Computed values

We ran rev-vdW-DF2 on solid In(C8H13O3)3 (C8H13O3 has SMILES CC([O-])=CC(=O)OC(C)(C)C) (molecular solid, space group: P21/c, formula units per primitive cell: 4, packing: hypothetical, from the Fe analog) and found that its mean In-O bond length is 2.161 Å, its shortest intermolecular C-H contact is 2.52 Å, its shortest intermolecular H-H contact is 2.09 Å and its shortest intermolecular O-H contact is 2.41 Å.